With DFT (r2SCAN), we obtain for palladium incorporated on the titanium sublattice in rutile (TiO2) (charge state 0) (remark: such values missed their lab check) an initial-state O 1s binding-energy shift from the perfect crystal (mean over 6 atoms 2.0 Å from the defect's centre) of 0.39 eV, an initial-state O 1s binding-energy shift from the perfect crystal (mean over 4 atoms 3.5 Å from the defect's centre) of -0.02 eV and an initial-state O 1s binding-energy shift from the perfect crystal (mean over 3 atoms 3.6 Å from the defect's centre) of -0.04 eV.
With DFT (r2SCAN), we obtain for a pair made of fluorine incorporated on the oxygen sublattice and phosphorus incorporated on the silicon sublattice in zircon-type HfSiO4 (charge state 0) (remark: such values missed their lab check) an initial-state O 1s binding-energy shift from the perfect crystal (one atom 1.5 Å from the defect's centre) of 0.76 eV, an initial-state O 1s binding-energy shift from the perfect crystal (mean over 2 atoms 1.8 Å from the defect's centre) of 0.47 eV, an initial-state O 1s binding-energy shift from the perfect crystal (mean over 2 atoms 3.1 Å from the defect's centre) of 0.01 eV, an initial-state O 1s binding-energy shift from the perfect crystal (mean over 2 atoms 3.5 Å from the defect's centre) of 0.01 eV, an initial-state Si 2p binding-energy shift from the perfect crystal (one atom 3.6 Å from the defect's centre) of -0.01 eV and an initial-state O 1s binding-energy shift from the perfect crystal (one atom 3.7 Å from the defect's centre) of -0.16 eV.